Computed values

According to r²SCAN+rVV10, orthorhombic Zn11(CN2)10(OH)F (Imm2, #44) has a formation energy of -0.30 eV/atom. According to DFT-r2SCAN, rhombohedral Be3Co4GeNiSi (R3m, #160) has a formation energy of -0.34 eV/atom. At the DFT-HSE06 level, tetragonal Cu4Li2S8TaV (P-42m, #111) shows a formation energy of -0.92 eV/atom. According to DFT-r2SCAN, RhBe2 (I4/mmm) has a formation energy of -0.54 eV/atom.